cubic Br12Ca3Cs4Li (Im-3m, no. 229) by HSE06 -> calculated band gap 0.00 eV
monoclinic Cl4I2K2Mo (C2/m, no. 12) by HSE06 -> calculated band gap 1.27 eV
triclinic As2Co2O7 (P1, no. 1) by HSE06 -> calculated band gap 3.74 eV
cubic HfK2NpO6 (Fm-3m, no. 225) by HSE06 -> calculated band gap 3.71 eV